{"formula": "Sn3Zn2O8", "sg": "No. 12", "xc": "PBE0@PBE", "calculated electronic band gap [eV]": 3.95}
{"formula": "ordered AlTa0.5Nb0.5O4", "sg": "No. 8", "xc": "DFT-PBE", "m_e* [m_e]": 1.55}
{"formula": "ordered W0.5Mo0.5Se1.5S0.5", "case": "atomically thin sheet", "xc": "hybrid DFT (HSE06)", "remark": "doubtful", "electron affinity (EA) [eV]": 3.83}
{"formula": "PbSb2O6-type strontium metaantimonate", "sg": "No. 162", "case": "-2.4% (0001) biaxial strain", "xc": "PET-OMat-S (machine-learned potential)", "total energy per atom referenced to zero strain [meV atom⁻¹]": 15.03, "avg. in-plane stress (+ = tension) [GPa]": -6.838}
{"formula": "PbPS3", "sg": "No. 14", "case": "using the PbPSe3 cell parameters", "xc": "DFT (LDA)", "m_e* [m_e]": 0.65}
{"formula": "ordered W0.875Mo0.125", "sg": "No. 200", "xc": "TPSS", "DOS near E_F (about ±0.2 eV) [states/eV per atom]": 0.320}
{"formula": "Si6C5Ge", "sg": "No. 156", "xc": "r²SCAN+rVV10", "remark": "doubtful: it includes the strain energy of another functional's geometry", "formation energy from the elements [eV/atom]": -0.10}
{"formula": "CuCrHfSe4", "sg": "P2/m", "xc": "SCAN", "net magnetic moment μ [Bohr magnetons per atom]": 0.43}